Simulation summary

According to r²SCAN, a neutral Tm vacancy in Tm5Si2Sb2 (Cmce) (site 4a at 0 0 0, Tm-rich) has a defect formation energy of 1.78 eV.
According to r²SCAN, a neutral Nb-site vacancy (VNb) in cubic perovskite BaNbO3 (Pm-3m) (Nb-rich limit) has a defect formation energy of 1.67 eV.
According to r²SCAN, a neutral Al-site vacancy (VAl) in Ca3Al2Ge2 (Immm) (Al-rich limit) has a defect formation energy of 1.44 eV.
At the r²SCAN+rVV10 level, a neutral Hf-site vacancy (VHf) in Hf3Te2 (I4/mmm) (4e site (0, 0, 0.41), under Hf-rich conditions) shows a defect formation energy of 2.46 eV.
According to r²SCAN+rVV10, a neutral S-site vacancy (VS) in cinnabar (HgS) (P3221) (S-rich limit) has a defect formation energy of 1.36 eV.
At the r²SCAN level, a neutral Ti-site vacancy (VTi) in ordered Hf0.875Ti0.125O2 (P1) (Ti-rich limit) shows a defect formation energy of 14.06 eV.
At the r²SCAN level, a neutral Ti vacancy in TiVN2 (P4/mmm) (Ti-rich) shows a defect formation energy of 3.62 eV.
According to r²SCAN, a neutral Al-site vacancy (VAl) in Al5C3N (P63mc) (Wyckoff 2b, x = 1/3, y = 2/3, z = 0.3, under aluminum-rich conditions) has a defect formation energy of 2.96 eV.
According to r²SCAN+rVV10, a neutral S-site vacancy (VS) in BiIn3S6 (P21/m) (2e site (0.15, 0.25, 0.11), under S-rich conditions) has a defect formation energy of 1.88 eV.
At the r²SCAN level, a neutral Fe-site vacancy (VFe) in ordered FeGa0.25Al0.75 (Pmmm) (under Fe-rich growth conditions, 1a site at x = 0, y = 0, z = 0) shows a defect formation energy of 1.08 eV.
According to r²SCAN, a neutral Mg-site vacancy (VMg) in Mg5In2 (Ibam) (under Mg-rich growth conditions, 4a site at x = 0, y = 0, z = 0.25) has a defect formation energy of 0.68 eV.
At the r²SCAN level, a neutral Te vacancy in La2N2Te (C2/c) (Te-rich) shows a defect formation energy of 3.20 eV.
At the r²SCAN level, a neutral Pd-site vacancy (VPd) in Pd5AgP (P4/mmm) (under Pd-rich growth conditions, 1a site at x = 0, y = 0, z = 0) shows a defect formation energy of 1.06 eV.
According to r²SCAN, a neutral K-site vacancy (VK) in KOs2O6 (Fd-3m) (K-rich limit) has a defect formation energy of 3.61 eV.
At the r²SCAN level, a neutral Sr-site vacancy (VSr) in Sr2Cu2ZnO2S2 (I4/mmm) (Sr-rich limit) shows a defect formation energy of 4.92 eV.
According to r²SCAN, a neutral P vacancy in RuP3O9 (P-1) (site 2i at 0.24 0.31 0.23, P-rich) has a defect formation energy of 7.61 eV.
At the r²SCAN level, a neutral Hf vacancy in Heusler Co2HfSn (Fm-3m) (Hf-rich) (remark: ends as Co on Hf's site beside a vacancy of Co) shows a defect formation energy of 3.38 eV.
At the r²SCAN level, a neutral P-site vacancy (VP) in LiCaP3O9 (P-1) (under P-rich conditions, 2i site with fractional coordinates 0.28, 0.84, 0.45) shows a defect formation energy of 10.46 eV.
According to r²SCAN, a neutral Ti-site vacancy (VTi) in HoTiGe (P4/nmm) (Ti-rich limit) has a defect formation energy of 2.49 eV.
According to r²SCAN, a neutral single vacancy (VMn) in Mn (P4132) (Wyckoff position 8c at (0.06, 0.06, 0.06), Mn-rich limit) has a defect formation energy of 1.78 eV.
At the r²SCAN level, a neutral In-site vacancy (VIn) in ordered In1.5Ga0.5O3 (Ia-3) (In-rich limit) shows a defect formation energy of 8.25 eV.
At the r²SCAN level, a neutral O-site vacancy (VO) in BaTm6Ge7O24 (P21/m) (Wyckoff 4f, x = 0.05, y = 0.06, z = 0.8, oxygen-rich growth conditions) shows a defect formation energy of 3.55 eV.
According to r²SCAN, a neutral O-site vacancy (VO) in ordered Mg0.5Zn0.5O (R-3m) (O-rich limit) has a defect formation energy of 5.67 eV.
At the r²SCAN level, a neutral W-site vacancy (VW) in Gd6WO12 (R-3) (W-rich limit) shows a defect formation energy of 15.73 eV.